Computed values

LDA run on SrCu2O3 in #65 finished: lowest optical phonon at the zone centre (negative if imaginary) = 120.4 cm⁻¹
PBEsol run on delafossite LuAgO2, +1% uniaxial strain parallel to [11-20] finished: lowest optical phonon at the zone centre (negative if imaginary) = 77.95 cm⁻¹, mean electronic relative permittivity = 5.357, long-wavelength refractive index (mean over directions) = 2.314
PET-OMat-S (machine-learned potential) run on ordered Ge0.75Si0.25 in #156, shear strain of +6.75% between the [0001] and [11-20] directions finished: lowest optical phonon at the zone centre (negative if imaginary) = 63.49 cm⁻¹
SevenNet-l3i5 (machine-learned potential) run on CSiO4 in #216 finished: lowest optical phonon at the zone centre (negative if imaginary) = -195.4 cm⁻¹
PET-OMAD-S (machine-learned potential) run on GeBiSbTe4 in #119 finished: lowest optical phonon at the zone centre (negative if imaginary) = -91.66 cm⁻¹
PBE run on HfSiC2 in #156, (11-20)-plane biaxial strain: -1.5%, cell clamped out of plane finished: lowest optical phonon at the zone centre (negative if imaginary) = 22.23 cm⁻¹
MACE-MPA-0 (machine-learned potential) run on hcp Mg in #194, +0.75% uniaxial strain parallel to [11-20] finished: lowest optical phonon at the zone centre (negative if imaginary) = 119.0 cm⁻¹
PBE run on MgAl2As2 in #166 finished: lowest optical phonon at the zone centre (negative if imaginary) = 81.04 cm⁻¹
r2SCAN run on In2AuSb3 in Imm2 finished: lowest optical phonon at the zone centre (negative if imaginary) = 31.64 cm⁻¹
r2SCAN+rVV10 run on ilmenite-type MgSiO3, -2% uniaxial strain parallel to [0001] finished: lowest optical phonon at the zone centre (negative if imaginary) = 306.0 cm⁻¹
LDA run on MoSeTe in #187 finished: lowest optical phonon at the zone centre (negative if imaginary) = 29.57 cm⁻¹
PBEsol run on α-LiGaO2 in R-3m finished: lowest optical phonon at the zone centre (negative if imaginary) = 214.0 cm⁻¹
PET-MAD-S 1.6 (machine-learned potential) run on MoSe2, ultrathin sheet, +0.5% uniaxial strain along the shortest lattice vector finished: lowest optical phonon at the zone centre (negative if imaginary) = 154.6 cm⁻¹
PBE+D3(BJ) run on SnO in #31, ε_biax = -0.5% in the (010) plane finished: lowest optical phonon at the zone centre (negative if imaginary) = 96.02 cm⁻¹, mean electronic relative permittivity = 7.548, long-wavelength refractive index (mean over directions) = 2.747 [experimental value: unstrained SnO (P4/nmm): refractive index 2.78 (at 589 nm)]
SevenNet-l3i5 (machine-learned potential) run on Zn5S2Se2Te in Imm2 finished: lowest optical phonon at the zone centre (negative if imaginary) = 42.58 cm⁻¹
PBE run on Li4GeCS6 in #8 finished: lowest optical phonon at the zone centre (negative if imaginary) = 54.10 cm⁻¹
PBE+SOC run on In2O in #224 finished: lowest optical phonon at the zone centre (negative if imaginary) = -85.77 cm⁻¹
MACE-MPA-0 (machine-learned potential) run on Ge4HfSnO8 in #10 (remark: doubtful: it relaxed to a cell whose proportions differ from the given one's by over 8%) finished: lowest optical phonon at the zone centre (negative if imaginary) = 60.85 cm⁻¹
PET-OMAD-S (machine-learned potential) run on ScCu6Al6 in #71 finished: lowest optical phonon at the zone centre (negative if imaginary) = 87.10 cm⁻¹
PBE run on Zr3Sn3N8 in #44 finished: lowest optical phonon at the zone centre (negative if imaginary) = 65.04 cm⁻¹
vdW-DF-cx run on ordered InAs0.5Sb0.5 in #115 finished: lowest optical phonon at the zone centre (negative if imaginary) = 39.66 cm⁻¹
PBE run on Ta2MoOs in #225, ε_biax = +1.5% in the (001) plane finished: lowest optical phonon at the zone centre (negative if imaginary) = 148.0 cm⁻¹
SevenNet-0 (machine-learned potential) run on Rb2AuCuO4 in #38 finished: lowest optical phonon at the zone centre (negative if imaginary) = 53.74 cm⁻¹
PET-MAD-S 1.6 (machine-learned potential) run on InGaN2 in P3m1, -0.75% uniaxial strain along [1-100] finished: lowest optical phonon at the zone centre (negative if imaginary) = 110.9 cm⁻¹